1. low-density amorphous InGaZnO4 (5.24 g/cm³), Zn atom (neighbours O at 1.88, 1.88 and 2.07 Å; H at 1.64 Å; nearest metal Zn at 2.78 Å; 1.64 Å from the defect) at an O vacancy holding two H (charge +1; as two H on metals; the missing O was bonded to 2 Ga and 2 Zn; nearest metals Ga at 1.8 Å, Zn at 2.1 Å, Ga at 2.7 Å, Zn at 3.0 Å and Zn at 3.6 Å): LAK on r2SCAN geometries (remark: a learned potential made the glass; the structure isn't a minimum in HSE06; the isotropic part lacks core polarization; this form is never the stable one in HSE06) isotropic ⁶⁷Zn hyperfine coupling -54.7 MHz, principal ⁶⁷Zn hyperfine value (smallest in size) -25.3 MHz, principal ⁶⁷Zn hyperfine value (middle in size) -58.8 MHz, principal ⁶⁷Zn hyperfine value (largest in size) -79.9 MHz
2. amorphous In-Ga-Zn-O (In:Ga:Zn = 1:1:4), O atom (bonded to 2 Ga and 1 Zn at 1.84 to 2.04 Å), defect-free, quenched sample 3: HSE06 on r2SCAN geometries (remark: such values missed their lab check; a learned potential made the glass) quadrupole coupling C_Q of ¹⁷O 5.10 MHz